First-principles data

formula & space group & case & functional & result \\
\hline
Zr$_2$PdAl$_3$ (10$\bar{1}$0) & P6$_3$/mmc & film thickness 13.9 Å & GGA-PBEsol & density of states within about 0.2 eV of the Fermi level 0.898 states/eV per atom \\
Cd$_4$Zn$_2$S$_3$Te$_3$ & P3m1 & Cd$_{\mathrm{i}}$[0], 36-site supercell, all Δμ = 0 relative to the elemental phases & SevenNet-0 (machine-learned potential) & formation energy 0.96 eV \\